DFT results

rev-vdW-DF2 predicts that the reaction W((CH3)3CN)2(N(CH3)2)2* + H* → W((CH3)3CN)2(N(CH3)2)* + HN(CH3)2* on Si-terminated tetragonal WSi2(112) (remark: this method puts whole depositions too far uphill) has a reaction energy relative to isolated adsorbed species, without coadsorbate interactions of -0.71 eV.
PBEsol on HSE06 geometries predicts that an N vacancy (charge -3; 6.2 Å into the amorphous Si3N4 from the interface; nearest its centre are Si at 1.4 Å, Si at 1.7 Å and Si at 1.8 Å) in a stack of SiO2 on Si3N4 (remark: atoms' shifts narrowly missed their lab check; one small model of the interface; not converged with the cell's size) has an initial-state N 1s XPS shift produced by the defect at a single atomic site 2.9 Å from its center of -2.05 eV, a defect-induced initial-state N 1s binding-energy shift for one atom 3.1 Å from the defect center (3rd highest value among 3 site types at that distance) of -1.42 eV, a defect-induced N 1s XPS binding energy shift in the initial-state approximation for an atom located 3.1 Å from the center of the defect, ranked 2nd of the 3 types there in descending order of value of -1.23 eV, a change in N 1s binding energy on introducing the defect (initial-state model, single-atom value, highest among 3 kinds of site 3.1 Å from the defect centre) of -0.84 eV, an initial-state N 1s XPS shift produced by the defect at a single atomic site 3.2 Å from its center of -1.30 eV and an initial-state Si 2p XPS shift produced by the defect at a single atomic site 3.2 Å from its center of -1.05 eV.